Simulation summary

Compound	Symmetry	Case	Functional	Remark	Result
trigonal YInHfTe5	P-3	-	r2SCAN+rVV10	-	magnetization M 0.00 μB/atom
La4Co5Ru	C2/m	-	DFT (PBEsol)	-	largest atomic magnetic moment 0.99 Bohr magnetons; magnetic polarization J 0.00 T; absolute spin polarisation at the Fermi level 0.00 %; energy by which FM order is favored over the best competing order -12 meV per magnetic atom
Cu2RhO2F	C2/m	-	r2SCAN meta-GGA	-	calculated bandgap energy 0.86 eV
CeYPaO6	Cmmm	-	the RPA on the bulk modulus (on r2SCAN's orbitals)	-	B_0 (RPA) 217 GPa
tetragonal Zn3In2N4	P42/nmc	-	r2SCAN meta-GGA	-	heat of formation 0.10 eV atom⁻¹
triclinic (NO2)Zr6(SO4)5F15	P1	-	r2SCAN meta-GGA	-	bulk modulus B_0 11 GPa
orthorhombic MgMn2Rh2P4	Cmcm	-	r2SCAN+rVV10	-	heat of formation -0.63 eV atom⁻¹
Ti2VMn	Fm-3m	(100) surface	r2SCAN meta-GGA	-	surface energy 1.92 J/m2
triclinic HfTiSe3	P-1	-	r2SCAN+rVV10	-	volume 22.0 Å3/atom
trigonal Ti2MoFe6	P-3m1	-	PBEsol+DMFT at 600 K with a fixed double counting, paramagnetic	-	gap in the paramagnetic DMFT spectral function 0.0 eV; largest equal-time local moment along one axis in DMFT 2.43 Bohr magnetons; largest long-time local moment (z component, paramagnetic DMFT) 1.96 Bohr magnetons
Fe6Pd	Cmmm	-	r2SCAN meta-GGA	-	magnetization M 2.45 μB/atom
orthorhombic Co3SnSi	Amm2	-	r2SCAN meta-GGA	the magnetic order is undecided	magnetization M 0.86 μB/atom